Calculated properties

crystal & space group & system & theory & remark & result \\
\hline
Mn2FeGe & P4/mmm & - & r²SCAN with spin–orbit coupling & - & local orbital moment on Mn for spin quantisation along the c axis 0.012 μ_B; local orbital moment on Fe for spin quantisation along the c axis 0.049 μ_B; mL(Mn) with spins along the a direction 0.012 μ_B; mL(Fe) with spins along the a direction 0.048 μ_B \\
CaCoO(AsO4) & P212121 & - & r²SCAN+U & - & calculated electronic band gap 1.66 eV \\
HfIrPt & Cmcm & - & DFT (r2SCAN) & - & unsigned quadrupole coupling constant (QCC) of Ir 400 MHz; maximum iridium nuclear quadrupole resonance (NQR) frequency 228 MHz; main component Vzz of the EFG tensor at Pt -33.5 ×10²¹ V/m²; EFG asymmetry parameter η at the Pt site 0.64 \\
β-AgVO3 & Cm & - & r²SCAN with spin–orbit coupling & The holes are so heavy that they may hop rather than move in bands, which the calculation assumes & 900 K undoped thermopower along the axis of second-highest σ -64 uV/K \\
V2Al & I4/mmm & - & DFT (r2SCAN) & - & hull distance 76 meV per atom \\
Ba2Sr6Ca & C2/m & - & DFT (r2SCAN) & - & Drude plasma energy ħΩ_p 0.62 eV; root mean square (RMS) electron velocity on the Fermi surface 1.94 ×10⁵ m/s; ρ0 × λ 294 ×10⁻¹⁶ Ω m²; minimum unscreened plasma frequency 0.40 eV; maximum plasma frequency 0.73 eV; ρλ product along the best axis 214 ×10⁻¹⁶ Ω m² \\
Cs5Au2 & C2/c & 197Au Mössbauer spectrum & DFT (r2SCAN) & - & Au Mössbauer ΔEQ 0.20 mm/s; main component Vzz of the EFG tensor at Au 1.71 ×10²¹ V/m²; EFG asymmetry parameter η at the Au site 0.80 \\
AuIrS2 & P2/c & 197Au Mössbauer spectrum & DFT (r2SCAN) & - & Au Mössbauer ΔEQ -4.16 mm/s; main component Vzz of the EFG tensor at Au -39.0 ×10²¹ V/m²; EFG asymmetry parameter η at the Au site 0.20 \\